Computed values

HfWCSi in R3m, -1.6% equibiaxial strain in (0001) / r²SCAN / relative change in the (0001) interplanar spacing: 1.907 %
Co3NiSi4 in R3, -2% equibiaxial strain in (0001) / GGA-PBEsol / relative change in the (0001) interplanar spacing: 1.642 %
Zr4Al2CN in P-3m1, +1.2% equibiaxial strain in (0001) / GGA-PBEsol / relative change in the (0001) interplanar spacing: -0.864 %
WMoSe2Te2 in P-6m2, -2.4% biaxial strain in the (0001) plane / rev-vdW-DF2 / relative change in the (0001) interplanar spacing: 1.195 %
ScGe2SbTe5 in P3m1, +3% equibiaxial strain in (0001) / rev-vdW-DF2 / relative change in the (0001) interplanar spacing: -2.451 %
CrWN2 in P-6m2, -1.5% equibiaxial strain in (0001) / GGA-PBEsol (remark: doubtful) / relative change in the (0001) interplanar spacing: 0.674 %
Y3Sc2AlN6 in P3m1, -2% biaxial strain in the (0001) plane / GGA-PBE / relative change in the (0001) interplanar spacing: 0.908 %
InGa2N3 in P63mc, -1% equibiaxial strain in (0001) / GGA-PBE / relative change in the (0001) interplanar spacing: 0.516 %
PdRuSi in P-62m, +2% equibiaxial strain in (0001) / GGA-PBEsol / relative change in the (0001) interplanar spacing: -2.956 %
HfZr2Nb2N5 in R3m, +1.6% equibiaxial strain in (0001) / r²SCAN / relative change in the (0001) interplanar spacing: -1.608 %
Ge3Si3N8 in P-6, -2% equibiaxial strain in (0001) / GGA-PBEsol / relative change in the (0001) interplanar spacing: 0.942 %
CdHgS2 in P3m1, +0.75% equibiaxial strain in (0001) / GGA-PBEsol / relative change in the (0001) interplanar spacing: -0.705 %